DFT results

crystal & symmetry & case & theory & remark & result & observed \\
\hline
Cu5Al & P-62m & (10-10) surface, 7.6 Å film & DFT-r2SCAN & - & nearest-neighbor distance averaged over all atoms 2.472 angstrom; vertical distance between the film's topmost and bottommost nuclei 6.214 angstrom; shortest interatomic distance d$_{min}$ 2.451 angstrom & - \\
monoclinic Rb$_2$Se$_5$ & C2/m & - & DFT-r2SCAN & - & hole effective mass m$_h$* harmonically averaged over directions 0.537 m_e & - \\
hexagonal MgCN$_2$ & P6$_3$/mmc & (11-20) slab, 8.1 Å slab & DFT-HSE06 & - & IP 5.92 eV & - \\
ε-TiO & - & $\mathrm{Ge_{Ti}}$ center (6-fold site), 1 out of 18 & DFT (LDA) & - & N(E) within ~0.4 eV of E$_F$ 0.202 states/eV per atom & - \\
orthorhombic Ga$_8$P$_3$As$_3$Sb$_2$ & Amm2 & neutral $\mathrm{V_{Ga}}$ center (next to 4 As), 32 atoms per supercell, pure elements as reference & DFT-HSE06 & doubtful: it includes the strain energy of another functional's geometry & E$_{form}$ 3.99 eV & - \\
monoclinic Ag$_2$Al & Cm & neutral $\mathrm{V_{Ag}}$ center (site 3 of 4), 36-atom host supercell, Al-rich regime & DFT-HSE06 & doubtful: it includes the strain energy of another functional's geometry & E$_{form}$ 0.69 eV & - \\
MnS$_2$ & - & $\mathrm{Fe_{Mn}}$ center in a sheet, 25% Fe doping & PBEsol+DMFT & - & maximum long-time d-shell magnetic moment in the paramagnetic phase 3.143 μB; maximum short-time (τ = 0) d-shell moment 3.379 μB & - \\
orthorhombic Mg$_2$SSe & Pmmn & (010) slab, 16.0 Å slab & DFT-HSE06 & - & computed E$_{gap}$ 2.86 eV & - \\
hexagonal MgGdIn & P-62m & neutral $\mathrm{Ar_{i}}$ center, 27 atoms/cell & DFT-PBEsol & - & displacement d$_{max}$ of the most displaced host atom 0.608 angstrom & - \\
SnSe & I4/m & (100) surface, 11.4 Å film & DFT-HSE06 & - & surface energy γ 0.04 J m⁻² & - \\
cubic Cr$_3$Si & Pm-3n & $\mathrm{Cd_{Cr}}$ center, 1 out of 24 & rev-vdW-DF2 & doubtful: it includes the strain energy of another functional's geometry & energy of substitution 4.04 eV & - \\
tetragonal VOF & P4$_1$2$_1$2 & - & DFT-HSE06 & - & length of lattice vector a 4.642 angstrom; c lattice constant 6.098 angstrom; density 4.345 g/cc; nearest-neighbor distance averaged over all atoms 1.941 angstrom; shortest interatomic distance d$_{min}$ 1.882 angstrom & VOF (rutile, P42/mnm): density 4.46 g/cm³ (directly observed density) \\